Simulation summary

- yttrium cobalt molybdenum oxide Y2CoMoO6 in No. 148: PBEsol (remark: not the ground state; doubtful) highest spin magnetic moment among all atomic sites 1.848 μB
- vanadium nickel ruthenium silicide V2NiRu7Si6 in No. 42, under biaxial strain of -1.5% in the (001) plane: r2SCAN N(E) within ~0.4 eV of E_F 0.492 states/eV per atom, total energy per atom referenced to zero strain 8.588 meV/atom, mean biaxial stress (tension positive) -7.090 GPa
- KYZnCl6 in P312: BEEF-vdW (remark: without LO-TO splitting) highest Γ-point phonon frequency 258 cm^-1
- indium tungsten oxide In6WO12 in No. 148: PBE0@PBE theoretical direct band gap 4.397 eV
- intermetallic MnFe3Sn4 in No. 146: PBEsol E_f 0.13 eV/atom
- Ba2TiSTe2Se in No. 71: PET-MAD-S 1.6 (machine-learned potential) incompressibility 45 GPa
- intermetallic YHfPt6 in No. 65, Cmmm ordered phase: MACE-MPA-0 (machine-learned potential) VRH shear modulus G 91.19 GPa, Young's modulus (Voigt–Reuss–Hill average) 239.7 GPa, highest Γ-point phonon frequency of the simulation cell 202.4 cm^-1, total energy with respect to the P4/mmm-ordered phase 13.83 meV/atom, Hill-averaged Poisson ratio 0.314, isotropic aggregate V_P 4.381 km s⁻¹
- ordered In0.5Al0.5As0.5Sb0.5 in No. 123: SCAN N(E) within ~0.2 eV of E_F 0.515 states/eV per atom, ⟨v_F⟩ 7.575 10⁵ m/s